At the r2SCAN level, InSrBaAsO₆ in F-43m shows a formation enthalpy of -2.3 eV per atom.
According to PET-OMAD-S (machine-learned potential), In5NP4 in I-4 has a Hill-averaged shear modulus GH of 33.01 GPa, a modulus of elasticity (Hill average) of 86.25 GPa, a second-order elastic constant C11 of 110.3 GPa, a second-order elastic constant C12 of 51.25 GPa, a second-order elastic constant C13 of 60.37 GPa and a second-order elastic constant C33 of 103.3 GPa.
At the LDA level, HgCd₂MgS₄ in Pm (uniaxial [001] strain of +2.4%) shows an average volume per atom of 24 Å³ per atom.
At the GW (G0W0@r2SCAN) level, Au₂KPSe₄ in I222 (pressurized to 1.5 GPa) shows a calculated electronic band gap of 1.8 eV.
According to optB88-vdW, Nb₂Cu₄TlKS₈ in Pm (-2% (100) biaxial strain) has a calculated electronic band gap of 1.6 eV.
According to HISS+SOC, LaIrGe in P-6m2 has a density of states within about 0.2 eV of the Fermi energy of 0.746 states/eV per atom and an average band velocity magnitude at EF of 3.794 10⁵ m/s.
At the SOGGA level, AlMo₄MgC₂ in P-6m2 shows a density of states within about 0.2 eV of the Fermi energy of 0.549 states/eV per atom.
According to r2SCAN, PdCsO₆Br in P312 has a lattice parameter along the a axis of 5.006 angstrom, a c-axis length of 6.826 angstrom, a crystal density of 4.654 g/cm³ and an avg. NN distance rNN of 1.962 angstrom.
According to rev-vdW-DF2, 2H-WS₂ in P6₃/mmc (-0.75% (0001) biaxial strain) has an energy relative to the unstrained structure of 2.139 meV/atom and a ⟨σ∥⟩ (tension positive) of -2.252 GPa.
At the SevenNet-0 (machine-learned potential) level, PdBa₂H₄ in I4/mmm shows an average volume per atom of 19 Å³ per atom.
According to r2SCAN, Ni₂V₂GeSi in P4mm has a formation enthalpy of -0.4 eV per atom.
According to BEEF-vdW, Mn₂V in I4/mmm has a calculated electronic band gap of 0.0 eV.
At the HSE06 level, In₂Cu₃PdZr₂ in P-4m2 shows a calculated electronic band gap of 0.0 eV.
At the DD-RSH-CAM level, C2HgN2S2 in C2/m (at 1 GPa) shows a calculated min. direct gap of 4.671 eV.
According to r2SCAN, CrMgBa₂O₆ in Fm-3m has a lowest ω_opt(Γ) (< 0 if imaginary) of 130.0 cm-1.
At the HSE12s level, Ag₃CdPt₆ in Pm ((010) biaxial strain, ε∥ = +2.25%, ε⊥ = 0) shows a density of states within about 0.2 eV of the Fermi energy of 0.432 states/eV per atom, an energy relative to the unstrained structure of 19.57 meV/atom and a ⟨σ∥⟩ (tension positive) of 8.229 GPa.